DFT results

| compound | case | theory | remark | result |
|---|---|---|---|---|
| Zr_Ga at the Pt(110)/β-Ga2O3(100) interface | 1.89 × 10¹⁴ atoms per square centimeter | DFT (r2SCAN) | a lone dopant may differ; an idealized interface; this method failed its lab check on Si and Ge | n-type Schottky barrier height 0.63 eV; valence-band Schottky barrier 2.39 eV |
| GaAs/In0.125Al0.1875Ga0.6875As0.875P0.125 interface (substrate: GaAs(001)) | - | HSE06 + spin-orbit coupling | - | conduction-band offset (second layer minus the first layer) 0.100 eV; valence-band offset (first layer minus the second layer) 0.113 eV; calculated band gap of the first layer 1.304 eV; calculated band gap of the second layer 1.517 eV |
| crystalline HfMoC2 on amorphous HfSiO4 with 7 O/nm² between them | - | DFT (r2SCAN) | a learned potential made the glass; this method failed its lab check | EWF 4.387 eV |
| IrF3 (10-11) (R-3c)/AlGaN2 (010) (Pmc21) [wurtzite (10-10)] | - | r2SCAN+rVV10 with HSE06 band edges | - | valence-band offset (film minus the substrate) 0.26 eV; conduction-band offset (film minus the substrate) -0.90 eV |